Simulation summary

SiGe (F-43m) with Be replacing 1.56% of the Si atoms (3.7×10²⁰ cm⁻³), atomically ordered alloy, neutral dopants on a regular lattice, r2SCAN cell of the dopant-free crystal, SOC off / r²SCAN (remark: the same calculation in HSE06 missed its lab check) / optical (conductivity) effective mass of holes 0.328 mₑ / unscreened Drude plasma energy 1.75 eV
otherwise H-saturated Si(001)(2×1), reaction BH3(g) → BH2* + H* (dissociative adsorption) at the two atoms of one dimer (bare Si and bare Si), 2.36 nm² surface cell / HSE06-D3(BJ)//r2SCAN+rVV10 with a CCSD(T) cluster correction (remark: r2SCAN+rVV10 missed its lab check on barriers; a higher saddle may lie on the way; the saddle covers only a later part of the step; the saddle covers only part of the step) / ΔE‡_rev 0.10 eV
vacuum-separated Hf0.5Zr0.5O2 (100) slab containing 6 cation planes and constructed from the non-centrosymmetric orthorhombic structure (space group Pca2_1), polar axis c, Hf and Zr in alternate planes, 1×2 cell, bare, doped with 1 Ce for Hf per 51 Å² cell, dopants in the middle layers / LDA on r2SCAN+rVV10 geometries (remark: not checked against measurements) / solution energy per Ce, taking up fluorite CeO2 and giving off monoclinic HfO2 0.525 eV per Ce
α-In2Se3-type monolayer GaInS3 (S-Ga-S-In-S, bottom to top), uniform switching at fixed lattice from fourfold-below, sixfold-above, s = path length summed over all atoms, polar form having its fourfold metal below / r2SCAN+rVV10 (remark: not checked against measurements) / relative energy at s = 2.21 Å 368.6 meV per 5-atom cell / relative energy at s = 2.55 Å 463.0 meV per 5-atom cell / relative energy at s = 2.88 Å 531.6 meV per 5-atom cell / relative energy at s = 3.18 Å 557.9 meV per 5-atom cell / relative energy at s = 3.51 Å 562.1 meV per 5-atom cell / relative energy at s = 3.85 Å 560.6 meV per 5-atom cell
reactant complex of the gas-phase protolysis WH2Cp2 + CH3CH2OH → WH(CH3CH2O)Cp2 + H2, singlet state / PW6B95-D3(BJ)//ωB97X-D3(BJ) (remark: not checked against measurements) / ΔH(298 K) relative to separated reactants -29.2 kJ mol⁻¹
an extra Sb atom in amorphous SiBCN with 8% H, Fermi level at mid-gap / r2SCAN+rVV10 on r2SCAN geometries (remark: not checked against measurements; the glass is a bond-switching model; the guest binds to a flaw of the glass in some cells; an electronic state is unsure) / energetically favoured charge state 0.00 e
Ta2N [P-31m], Br trapped at a vacancy of N, the lowest of the inequivalent N sites / r²SCAN (remark: not checked against measurements; the lowest interstitial has a host atom off its site, which may take a high barrier to reach; in the undisturbed crystal it would dissolve less, bind to vacancies more strongly and perhaps move faster; the small cell strains the interstitial, raising its energy) / log₁₀ cv for 50% Br trapping at 100 °C (cv in vacancies per host atom) -30.9 / log₁₀ cv for 50% Br trapping at 400 °C (cv in vacancies per host atom) -17.0 / log₁₀ cv for 50% Br trapping at 800 °C (cv in vacancies per host atom) -10.5
amorphous SiO2 with 4.1 OH/nm², band of the bend of CH bonded to two C and Hf (mixed with the C-C stretch of CH bonded to two C and Hf; the 4th highest in wavenumber of 6 such; 2 modes per cell) at the reacting site after the step O-H* + (O)2Hf(C5H5)(NMe2)* → (O)3Hf(C5H5)* + HNMe2 (earlier: HfCp(NMe2)3 binds at O-H and loses NMe2 as HNMe2, then the grafted group loses NMe2 as HNMe2 to another O-H), cell area 1.5 nm² / r2SCAN+rVV10 (remark: such values missed their lab check in r2SCAN+rVV10; one small patch, and a learned potential made the glass; the product may have lower forms) / mean harmonic wavenumber weighted by IR intensity 1035 1/cm / harmonic band position after H → D exchange 786 1/cm